Computed values

Calculations on a (10-10) film of BN (about 9 Å thick, with In for the outermost B) with WC yield a work function Φ of 4.2 eV.
Calculations on a (10-10) surface slab of ReSiTi (thickness ≈ 8 Å, indices referred to the ordered cell) with PBEsol yield a work function Φ of 4.6 eV.